Calculated properties

| crystal | case | functional | remark | result |
|---|---|---|---|---|
| Si–Si bond cleavage by water in the Si cluster model SiH₂(SiH₃)-SiH₃ in the aqueous phase | +3 explicit H2O, pure H2O, direct, no adduct | LC-ωPBE-D3(BJ)/SMD//B3LYP-D4 | this method missed its lab check; the change with temperature is unreliable | log10 k (Eyring, per bond, k in s⁻¹, 80 °C, pure water) -9.1; log10 k (Eyring, per bond, k in s⁻¹, 160 °C, pure water) -6.4 |
| amorphous In-Ga oxide (In:Ga = 1:2) | O atom (bonded to 3 Ga at 1.86 to 1.93 Å), defect-free, quenched sample 2 | DFT-r2SCAN | such values missed their lab check; a learned potential made the glass | ¹⁷O QCC (C_Q) 5.46 MHz; asymmetry ηQ of the quadrupole coupling tensor 0.47 |
| reaction SiN(CH3)2* → N(CH3)2* + Si* on Ru/Si-terminated CsCl-type RuSi(110) | - | rev-vdW-DF2 | - | r(N···Si) of the scissile bond in the transition structure 2.65 Å; rigid-slab imaginary frequency at the first-order saddle point, given as a positive number 89 cm^-1; q_ads(TS), net Bader charge -0.16 e; ZPE(TS) − ZPE(reactant state) -0.04 eV |
| Al(Me-amd)(CH3)2 adsorbed on Al-terminated θ-CuAl2(001) | Me-amd: N,N'-dimethylacetamidinate | rev-vdW-DF2 | some starts fell apart, so it may be short-lived | change in zero-point vibrational energy (ZPVE) upon adsorption 0.03 eV; adsorbate net charge from Bader charge analysis -1.65 e; ΔΦ upon adsorption (1 adsorbate per 1.46 nm²) -0.25 eV; top harmonic vibrational frequency of the adsorbed species 3009 cm^-1 |